Simulation summary

[r2SCAN with HSE06 band edges] ordered Mg0.5Zn0.5O (P3m1, No. 156), lithium substituting for zinc, defect formation energy minimized over growth conditions (remark: further charges may be stable): ΔHf (EF = E_VBM + Eg/2) = 0.78 eV
[r2SCAN with HSE06 band edges] Ag2BeSiSe4 (I-4), Be vacancy, in the growth that favours it most (remark: further charges may be stable): ΔHf (EF = E_VBM + Eg/2) = 0.02 eV
[r2SCAN+rVV10 with HSE06 band edges] La2MgZnTe5 (Cmc2_1, No. 36), hydrogen interstitial defect, defect formation energy minimized over growth conditions: ΔHf (EF = E_VBM + Eg/2) = 1.89 eV
[r2SCAN with HSE06 band edges] Cu2AlBS4 (I-4, No. 82), hydrogen interstitial defect, defect formation energy minimized over growth conditions: ΔHf (EF = E_VBM + Eg/2) = 1.78 eV
[r2SCAN with HSE06 band edges] BaBiBS4 (C2/m, No. 12), antisite sulfur on the boron sublattice, defect formation energy minimized over growth conditions: ΔHf (EF = E_VBM + Eg/2) = 0.89 eV
[r2SCAN with HSE06 band edges] AgBi2InS5 (Cmc2_1, No. 36), antisite bismuth on the silver sublattice, defect formation energy minimized over growth conditions: ΔHf (EF = E_VBM + Eg/2) = 0.65 eV
[r2SCAN with HSE06 band edges] t-zirconia, aluminum substituting for zirconium, defect formation energy minimized over growth conditions: ΔHf (EF = E_VBM + Eg/2) = 0.76 eV
[r2SCAN+rVV10 with HSE06 band edges] SrLaAgSe2S (Cmcm, No. 63), magnesium substituting for lanthanum, defect formation energy minimized over growth conditions (remark: further charges may be stable): ΔHf (EF = E_VBM + Eg/2) = 0.79 eV